Relaxed structures from a DFT study of the P vacancy at the In core of the 30° Shockley partial in InP (F-43m)

They can include metastable forms and reference structures, such as a clean host or a free molecule. Learned potentials proposed many of the starting structures, and made any amorphous part.

The defect in the perfect supercell (In288P287, net moment 1 μB), relaxed in r2SCAN:
575
Lattice="21.7031 -20.4618 0 21.7031 20.4618 0 0 0 16.707" pbc="T T T"
In 21.701 -20.459 0.01
P 21.703 -17.901 0.006
In 24.115 -17.048 0.002
P 16.885 -14.483 0.007
P 24.118 -14.489 -0.001
In 19.296 -13.634 0.004
P 12.058 -11.085 0.005
P 19.295 -11.077 0.001
In 14.469 -10.23 0.003
P 14.469 -7.672 0.002
In 9.645 -6.822 0.004
In 16.881 -6.818 -0.001
P 9.644 -4.264 0.003
P 38.558 -4.255 0.035
In 4.816 -3.413 0.006
In 12.056 -3.409 0
P 4.821 -0.854 0.005
P 12.057 -0.85 -0.002
P 40.991 -0.848 0.018
In 7.233 0.001 0.001
In 36.181 0.047 0.024
P 7.236 2.56 -0.001
P 28.944 2.553 0
P 36.179 2.592 0.018
In 31.361 3.39 0
In 38.593 3.423 0.013
P 24.116 5.968 -0.001
P 31.355 5.952 0.003
In 26.529 6.817 0.003
In 33.761 6.818 0.006
P 26.526 9.375 0.004
In 21.699 10.232 0.001
In 28.939 10.225 0.005
P 21.696 12.79 0.004
P 28.937 12.784 0.006
In 24.109 13.64 0.006
P 24.104 16.199 0.008
In 19.272 17.06 0.008
In 34.977 -6.807 2.033
In 30.252 -3.415 2.019
P 15.645 9.435 2.028
In 20.502 -17.046 2.096
P 20.502 -14.488 2.092
P 27.733 -14.491 2.084
In 15.677 -13.636 2.096
In 22.913 -13.635 2.088
P 15.676 -11.079 2.092
P 22.916 -11.077 2.085
P 30.145 -11.078 2.078
In 10.852 -10.233 2.094
In 18.088 -10.226 2.089
In 25.328 -10.223 2.081
In 32.553 -10.216 2.073
P 10.851 -7.674 2.093
P 18.089 -7.668 2.087
P 25.334 -7.664 2.078
P 32.563 -7.661 2.064
In 13.262 -6.819 2.09
In 20.501 -6.815 2.084
In 27.748 -6.811 2.071
P 6.024 -4.266 2.095
P 13.263 -4.261 2.089
P 20.507 -4.257 2.084
P 27.809 -4.253 2.055
P 35 -4.255 2.083
In 8.437 -3.411 2.092
In 15.676 -3.407 2.086
In 22.921 -3.407 2.081
In 37.404 -3.411 2.147
P 1.204 -0.853 2.097
P 8.439 -0.852 2.09
P 30.163 -0.859 2.076
P 15.676 -0.848 2.084
P 22.916 -0.849 2.083
P 37.382 -0.848 2.104
In 3.616 0 2.093
In 10.851 0.003 2.086
In 18.087 0.007 2.083
In 25.33 0 2.082
In 32.574 -0.02 2.092
In 39.788 0.007 2.108
P 32.568 2.544 2.091
P 3.617 2.558 2.09
P 10.852 2.562 2.083
P 18.086 2.566 2.079
P 25.325 2.558 2.087
P 39.794 2.564 2.1
In 6.029 3.412 2.087
In 13.263 3.42 2.08
In 20.499 3.415 2.083
In 27.739 3.405 2.089
In 34.969 3.421 2.107
P 13.261 5.98 2.075
P 20.496 5.973 2.082
P 27.735 5.964 2.092
P 34.968 5.977 2.099
In 8.441 6.826 2.08
In 22.909 6.821 2.088
In 30.149 6.81 2.093
In 15.661 6.865 2.057
P 22.906 9.38 2.089
P 30.145 9.37 2.094
In 18.072 10.243 2.076
In 25.32 10.229 2.093
P 18.061 12.8 2.072
P 25.316 12.788 2.095
In 20.478 13.646 2.085
In 27.73 13.636 2.095
P 20.481 16.203 2.099
In 22.898 17.051 2.097
In 26.571 -3.413 4.144
P 16.869 5.99 4.147
In 14.466 10.24 4.15
P 14.466 12.796 4.132
P 21.706 -17.901 4.184
In 24.117 -17.049 4.18
P 16.883 -14.489 4.184
P 24.116 -14.491 4.177
In 19.295 -13.636 4.18
In 26.527 -13.639 4.173
P 12.058 -11.082 4.184
P 19.295 -11.078 4.177
P 26.528 -11.081 4.17
In 14.469 -10.228 4.181
In 21.707 -10.225 4.173
In 28.939 -10.228 4.167
P 14.469 -7.67 4.179
P 21.71 -7.667 4.171
P 28.944 -7.671 4.162
In 9.643 -6.823 4.182
In 16.881 -6.816 4.176
In 24.124 -6.815 4.166
In 31.358 -6.823 4.156
P 9.641 -4.264 4.182
P 16.885 -4.258 4.174
P 24.147 -4.257 4.16
P 31.367 -4.266 4.158
P 38.599 -4.263 4.228
In 4.816 -3.413 4.183
In 12.054 -3.41 4.178
In 19.298 -3.404 4.172
In 33.77 -3.405 4.167
P 4.82 -0.855 4.182
P 12.057 -0.851 4.175
P 26.54 -0.855 4.168
P 33.773 -0.852 4.19
P 19.296 -0.845 4.171
P 40.998 -0.848 4.192
In 0.002 0.003 4.187
In 7.232 -0.001 4.178
In 14.468 0.005 4.172
In 21.709 0.004 4.171
In 28.954 -0.011 4.17
In 36.183 0.004 4.191
P 28.947 2.548 4.176
P 7.233 2.557 4.175
P 14.467 2.564 4.168
P 21.705 2.563 4.173
P 36.177 2.561 4.19
In 9.645 3.412 4.172
In 16.875 3.428 4.161
In 24.12 3.41 4.176
In 31.359 3.397 4.182
In 38.587 3.416 4.188
P 9.644 5.97 4.169
P 24.115 5.969 4.178
P 31.355 5.957 4.183
In 12.054 6.826 4.165
In 19.286 6.829 4.168
In 26.529 6.817 4.181
In 33.762 6.822 4.188
P 12.056 9.383 4.159
P 19.281 9.387 4.165
P 26.525 9.375 4.183
In 21.695 10.235 4.174
In 28.939 10.221 4.185
P 21.69 12.793 4.175
P 28.935 12.781 4.185
In 16.878 13.643 4.176
In 24.105 13.641 4.181
P 24.105 16.199 4.187
In 19.3 17.057 4.202
P 32.555 -7.676 6.247
In 27.737 -6.823 6.25
In 34.964 -6.822 6.225
In 30.154 -3.415 6.247
In 15.672 6.823 6.248
P 15.671 9.379 6.238
In 10.851 10.229 6.249
In 20.498 -17.05 6.272
P 20.498 -14.492 6.269
P 27.73 -14.495 6.262
In 15.675 -13.639 6.272
In 22.909 -13.64 6.265
P 15.676 -11.081 6.269
P 22.909 -11.082 6.262
P 30.142 -11.085 6.254
In 10.851 -10.234 6.273
In 18.087 -10.227 6.265
In 25.32 -10.23 6.258
P 10.85 -7.676 6.271
P 18.088 -7.669 6.263
P 25.323 -7.672 6.256
In 13.262 -6.82 6.268
In 20.5 -6.815 6.258
P 6.016 -4.266 6.277
P 13.264 -4.261 6.266
P 20.513 -4.257 6.256
P 27.743 -4.266 6.252
P 34.97 -4.265 6.265
In 8.431 -3.413 6.271
In 15.677 -3.407 6.263
In 22.931 -3.409 6.25
In 37.378 -3.408 6.305
P 1.204 -0.853 6.277
P 8.436 -0.855 6.267
P 22.919 -0.851 6.258
P 30.153 -0.859 6.264
P 37.381 -0.852 6.283
P 15.675 -0.848 6.26
In 3.615 -0.001 6.271
In 10.849 -0.001 6.264
In 18.086 0.011 6.257
In 25.334 -0.005 6.26
In 32.564 -0.008 6.282
In 39.791 0.001 6.281
P 32.563 2.548 6.277
P 3.616 2.557 6.269
P 10.849 2.557 6.261
P 18.081 2.572 6.253
P 25.329 2.553 6.263
P 39.79 2.559 6.276
In 6.028 3.409 6.264
In 13.26 3.412 6.258
In 20.496 3.418 6.26
In 27.743 3.4 6.268
In 34.972 3.408 6.279
P 13.26 5.97 6.253
P 20.491 5.977 6.259
P 27.736 5.959 6.269
P 34.968 5.966 6.274
In 8.438 6.82 6.258
In 22.905 6.824 6.264
In 30.152 6.8 6.279
P 22.9 9.383 6.266
P 30.146 9.362 6.274
In 18.082 10.233 6.26
In 25.314 10.23 6.269
P 18.083 12.79 6.265
P 25.31 12.789 6.272
In 20.494 13.643 6.271
In 27.725 13.637 6.271
P 20.496 16.2 6.293
In 22.907 17.051 6.282
P 26.523 -11.086 8.347
In 28.934 -10.235 8.342
P 21.702 -7.671 8.348
P 28.936 -7.678 8.339
In 24.113 -6.82 8.342
In 31.349 -6.832 8.338
P 16.887 -4.26 8.35
P 24.126 -4.262 8.346
P 31.352 -4.274 8.339
In 19.301 -3.405 8.345
In 26.54 -3.414 8.346
P 19.294 -0.846 8.345
In 14.468 0.003 8.349
In 21.709 0.001 8.346
P 14.467 2.561 8.347
P 21.704 2.56 8.347
In 9.643 3.407 8.349
In 16.878 3.419 8.346
In 24.118 3.409 8.35
P 9.643 5.964 8.345
P 16.874 5.978 8.344
In 12.054 6.818 8.342
P 12.054 9.374 8.338
In 14.466 10.221 8.328
P 14.473 12.774 8.302
P 21.7 -17.905 8.361
In 24.112 -17.054 8.357
P 16.879 -14.495 8.36
P 24.112 -14.496 8.354
In 19.29 -13.641 8.357
In 26.523 -13.644 8.35
P 12.058 -11.091 8.36
P 19.29 -11.083 8.354
In 14.468 -10.233 8.358
In 21.702 -10.23 8.351
P 14.47 -7.674 8.355
In 9.642 -6.823 8.358
In 16.881 -6.818 8.352
P 9.643 -4.264 8.357
P 38.576 -4.263 8.397
In 4.806 -3.415 8.368
In 12.055 -3.41 8.354
In 33.759 -3.421 8.363
P 4.817 -0.857 8.361
P 12.056 -0.852 8.352
P 26.539 -0.857 8.352
P 33.77 -0.869 8.371
P 40.99 -0.854 8.371
In 7.229 -0.004 8.356
In 28.954 -0.011 8.359
In 36.178 -0.007 8.373
In 43.4 -0.001 8.364
P 28.946 2.546 8.36
P 7.231 2.554 8.353
P 36.173 2.551 8.368
In 31.368 3.37 8.385
In 38.582 3.409 8.363
P 31.358 5.936 8.37
P 24.113 5.967 8.351
In 19.287 6.83 8.351
In 26.527 6.815 8.355
In 33.761 6.812 8.364
P 19.281 9.389 8.356
P 26.524 9.374 8.356
In 21.695 10.236 8.358
In 28.937 10.223 8.358
P 21.691 12.795 8.366
P 28.934 12.782 8.358
In 16.878 13.642 8.354
In 24.105 13.642 8.364
P 24.091 16.2 8.383
In 19.283 17.05 8.38
In 20.492 -17.055 10.449
P 20.494 -14.497 10.446
P 27.728 -14.499 10.438
In 15.672 -13.649 10.45
In 22.905 -13.644 10.442
P 15.673 -11.089 10.446
P 22.905 -11.086 10.439
P 30.138 -11.09 10.43
In 18.084 -10.232 10.443
In 25.316 -10.234 10.435
In 32.548 -10.232 10.422
P 10.851 -7.676 10.445
P 18.086 -7.673 10.441
P 25.312 -7.676 10.431
P 32.551 -7.678 10.425
In 13.262 -6.821 10.443
In 20.498 -6.818 10.438
In 27.721 -6.826 10.422
In 34.975 -6.845 10.383
P 13.265 -4.262 10.442
P 20.505 -4.26 10.437
P 27.747 -4.27 10.437
P 34.971 -4.297 10.446
In 8.436 -3.412 10.446
In 15.678 -3.408 10.438
In 22.92 -3.41 10.437
In 30.166 -3.422 10.436
P 8.438 -0.854 10.444
P 22.914 -0.852 10.436
P 15.676 -0.849 10.437
In 3.608 -0.006 10.449
In 10.85 0 10.441
In 18.087 0.005 10.435
In 25.327 -0.003 10.438
P 3.612 2.552 10.446
P 10.85 2.558 10.439
P 18.084 2.564 10.435
P 25.323 2.555 10.439
In 6.024 3.405 10.441
In 13.262 3.413 10.435
In 20.498 3.413 10.436
In 27.736 3.402 10.446
P 13.261 5.971 10.432
P 20.495 5.972 10.437
P 27.733 5.961 10.444
In 8.436 6.816 10.434
In 15.67 6.834 10.434
In 22.908 6.821 10.44
In 30.147 6.809 10.448
P 15.663 9.395 10.433
P 22.905 9.379 10.443
P 30.144 9.368 10.447
In 18.075 10.247 10.446
In 25.319 10.228 10.445
In 32.554 10.227 10.447
P 25.315 12.786 10.449
In 27.728 13.636 10.448
P 6.023 -4.267 10.451
In 37.369 -3.424 10.496
P 1.194 -0.857 10.455
P 30.157 -0.869 10.452
P 37.37 -0.864 10.465
In 32.596 -0.102 10.511
In 39.776 -0.003 10.457
P 32.573 2.481 10.475
P 39.784 2.554 10.452
In 34.963 3.392 10.458
P 34.965 5.953 10.452
P 18.067 12.808 10.458
In 20.481 13.65 10.454
P 20.436 16.207 10.502
In 22.864 17.047 10.472
P 21.694 -17.912 12.538
In 24.107 -17.059 12.534
P 16.875 -14.507 12.538
P 24.108 -14.501 12.53
In 19.286 -13.647 12.534
In 26.52 -13.649 12.527
P 12.057 -11.088 12.535
P 19.289 -11.087 12.531
P 26.517 -11.093 12.524
In 14.468 -10.232 12.533
In 21.701 -10.232 12.528
In 28.927 -10.245 12.517
P 14.469 -7.674 12.532
P 21.703 -7.673 12.526
P 28.905 -7.692 12.511
In 9.645 -6.823 12.534
In 16.881 -6.819 12.529
In 24.116 -6.82 12.524
In 31.305 -6.846 12.506
P 9.645 -4.264 12.534
P 16.884 -4.26 12.528
P 24.13 -4.262 12.526
P 31.357 -4.298 12.532
In 4.813 -3.414 12.537
In 12.057 -3.41 12.53
In 19.297 -3.407 12.525
In 26.548 -3.414 12.529
P 4.819 -0.856 12.536
P 12.057 -0.851 12.529
P 26.533 -0.856 12.528
P 40.974 -0.859 12.548
P 19.294 -0.848 12.524
In 7.231 -0.002 12.532
In 14.469 0.003 12.526
In 21.707 0.002 12.525
In 28.947 -0.012 12.537
In 43.391 -0.01 12.543
P 28.943 2.547 12.533
P 36.162 2.527 12.544
P 7.232 2.557 12.53
P 14.468 2.562 12.524
P 21.704 2.56 12.525
In 9.644 3.411 12.527
In 16.878 3.42 12.524
In 24.117 3.409 12.528
In 31.359 3.389 12.536
In 38.572 3.394 12.542
P 9.643 5.97 12.524
P 16.875 5.98 12.523
P 24.115 5.967 12.529
P 31.353 5.95 12.535
In 12.054 6.824 12.519
In 19.289 6.827 12.525
In 26.527 6.817 12.532
In 33.76 6.816 12.536
P 12.051 9.382 12.512
P 19.287 9.385 12.527
P 26.525 9.375 12.534
In 21.7 10.233 12.531
In 28.939 10.224 12.535
In 14.453 10.251 12.524
P 14.451 12.815 12.498
P 21.694 12.791 12.538
P 28.937 12.783 12.536
In 24.107 13.638 12.538
In 16.853 13.677 12.542
P 24.102 16.196 12.543
P 33.798 -1.062 12.598
In 36.145 -0.036 12.555
In 19.182 17.048 12.597
P 38.426 -4.231 12.685
In 33.858 -3.713 12.693
In 34.857 -6.527 14.421
In 20.489 -17.057 14.625
P 20.494 -14.498 14.622
P 27.734 -14.49 14.615
In 15.674 -13.642 14.624
In 22.906 -13.643 14.619
P 15.675 -11.084 14.622
P 22.908 -11.084 14.617
P 30.15 -11.07 14.605
In 10.851 -10.234 14.623
In 18.086 -10.229 14.619
In 25.32 -10.23 14.613
In 32.565 -10.212 14.599
P 10.851 -7.675 14.623
P 18.087 -7.671 14.617
P 25.322 -7.672 14.612
P 32.544 -7.647 14.585
In 13.263 -6.82 14.62
In 20.499 -6.817 14.615
In 27.734 -6.82 14.611
P 6.024 -4.266 14.625
P 13.264 -4.262 14.619
P 20.505 -4.259 14.614
P 27.764 -4.263 14.618
In 8.437 -3.412 14.622
In 15.676 -3.408 14.616
In 22.92 -3.409 14.613
In 30.187 -3.426 14.628
P 1.2 -0.854 14.628
P 8.439 -0.853 14.62
P 22.914 -0.851 14.613
P 30.161 -0.866 14.618
P 15.676 -0.849 14.615
In 3.613 -0.001 14.624
In 10.851 0.002 14.617
In 18.087 0.006 14.613
In 25.327 -0.002 14.616
In 32.585 -0.038 14.609
In 39.776 -0.016 14.638
P 32.566 2.526 14.619
P 39.779 2.547 14.632
P 3.616 2.557 14.622
P 10.851 2.561 14.615
P 18.085 2.565 14.612
P 25.324 2.556 14.616
In 6.028 3.413 14.618
In 13.262 3.417 14.612
In 20.498 3.414 14.613
In 27.737 3.405 14.619
In 34.967 3.406 14.626
P 13.261 5.976 14.608
P 20.496 5.972 14.613
P 27.734 5.963 14.621
P 34.966 5.965 14.625
In 8.443 6.831 14.612
In 15.668 6.839 14.61
In 22.909 6.821 14.617
In 30.148 6.809 14.623
P 15.667 9.402 14.603
P 22.907 9.379 14.62
P 30.145 9.369 14.623
In 18.082 10.246 14.611
In 25.319 10.229 14.623
P 18.069 12.801 14.619
P 25.317 12.787 14.625
In 20.483 13.64 14.627
In 27.73 13.637 14.624
P 20.476 16.198 14.634
In 22.892 17.051 14.627
P 37.351 -0.851 14.652
In 37.082 -3.404 14.815
In 34.077 -3.406 16.542
P 14.383 12.931 16.549
P 31.557 -4.229 16.639
In 14.434 10.339 16.639
In 26.53 -13.633 16.703
P 26.537 -11.074 16.7
In 21.706 -10.226 16.705
In 28.949 -10.214 16.695
P 21.707 -7.668 16.703
P 28.962 -7.654 16.693
In 24.12 -6.816 16.701
In 31.373 -6.783 16.681
P 16.884 -4.259 16.705
P 24.132 -4.259 16.701
In 19.297 -3.406 16.702
In 26.549 -3.412 16.7
P 26.538 -0.853 16.702
P 33.797 -0.852 16.703
P 19.294 -0.847 16.701
In 14.469 0.005 16.703
In 21.707 0.003 16.702
In 28.952 -0.004 16.698
P 14.469 2.564 16.7
P 21.705 2.561 16.702
In 9.647 3.417 16.702
In 16.878 3.422 16.699
In 24.118 3.41 16.705
P 9.649 5.977 16.699
P 16.877 5.982 16.694
In 12.06 6.839 16.694
In 19.291 6.829 16.7
P 12.055 9.401 16.689
P 19.286 9.387 16.701
In 16.836 13.655 16.695
